First-principles data

tetragonal ordered Sn0.625Ge0.375O (P4mm, No. 99), P4mm atomic arrangement with 33% mixed pairs by MACE-MPA-0 (machine-learned potential) (remark: doubtful: it includes the strain energy of another functional's geometry) => relative energy vs. the P4mm ordering with 50% heteroatomic pairs 6.004 meV/atom